DFT-r2SCAN gives BaPa2O6 (#193) a cell volume per atom of 18.9 Å³/atom.